Computed values

With optB88-vdW on rev-vdW-DF2 geometries, we obtain for an ordered monolayer of the thiol C18H38S (R-SH → RS* + ½ H2, R = octadecyl) on pristine Cu(100) (grafting density 3.94 molecules/nm², 1 per simulation cell) (remark: not checked against measurements; without the metal adatoms that real thiolates bind) a reaction energy per molecule (from the uncoated surface and the gas, negative if favourable) of -3.50 eV.
With BEEF-vdW on rev-vdW-DF2 geometries, we obtain for an ordered monolayer of the amine C10H6F17N (R-NH2 → RNH2*, R = 1H,1H,2H,2H-perfluorodecyl) on bare m-HfO2(001) surface (grafting density 3.79 molecules/nm², 1 per simulation cell) (remark: not checked against measurements) a reaction energy per molecule (from the uncoated surface and the gas, negative if favourable) of -1.99 eV.
Calculations on an ordered monolayer of the thiol C6H5F9S (R-SH → RS* + H*, R = 1H,1H,2H,2H-perfluorohexyl, H* on a surface anion) on clean alpha-Al2O3 (0001) (grafting density 2.56 molecules/nm², 1 per simulation cell) with optB88-vdW on rev-vdW-DF2 geometries (remark: not checked against measurements) yield a reaction energy per molecule (from the uncoated surface and the gas, negative if favourable) of -2.61 eV.
With optB88-vdW on rev-vdW-DF2 geometries, we obtain for an ordered monolayer of the phosphonic acid C11H25O4P (R-PO(OH)2 → RPO3H* + ½ H2, R = 11-hydroxyundecyl) on pristine W(110) (grafting density 4.04 molecules/nm², 2 per simulation cell) (remark: not checked against measurements) a reaction energy per molecule (from the uncoated surface and the gas, negative if favourable) of -4.07 eV.